Computed values

Pb2CGe (Cm), -3% biaxial strain in the (100) plane
functional: DFT-r2SCAN
remark: doubtful
mean density of states in a window of roughly ±0.4 eV centred on E_F: 0.295 states/eV per atom

ScBN2 (P-62m)
functional: DFT (LDA)
mean density of states in a window of roughly ±0.4 eV centred on E_F: 0.231 states/eV per atom

trigonal V2Mo2S5Se3 (No. 156), under uniaxial strain of -0.8% in the [1-100] direction
functional: PBE+D3(BJ)
mean density of states in a window of roughly ±0.4 eV centred on E_F: 0.278 states/eV per atom
spin polarisation in the vicinity of the Fermi level: -16.92 %
largest local magnetic moment (spin contribution): 0.761 Bohr magnetons
energy difference ΔE with respect to the unstrained lattice: 0.672 meV per atom
uniaxial stress (tension positive): -1.438 GPa

W3ReSe2Te6 (Pm)
functional: DFT (LDA)
mean density of states in a window of roughly ±0.4 eV centred on E_F: 0.348 states/eV per atom

monoclinic NbHfN2 (No. 8), (001) plane strained biaxially by +1%
functional: DFT-r2SCAN
mean density of states in a window of roughly ±0.4 eV centred on E_F: 0.327 states/eV per atom
energy difference ΔE with respect to the unstrained lattice: 3.530 meV per atom
direction-averaged in-plane stress σ_ip (positive for tension): 5.386 GPa

hexagonal AlTi6SiC4 (No. 187)
functional: PW91
mean density of states in a window of roughly ±0.4 eV centred on E_F: 0.305 states/eV per atom

tetragonal Cu3Ba2LuO6 (No. 123)
functional: PW91
remark: doubtful
mean density of states in a window of roughly ±0.4 eV centred on E_F: 0.269 states/eV per atom

trigonal Sn8Pd3Au5 (No. 164)
functional: DFT-r2SCAN
mean density of states in a window of roughly ±0.4 eV centred on E_F: 0.356 states/eV per atom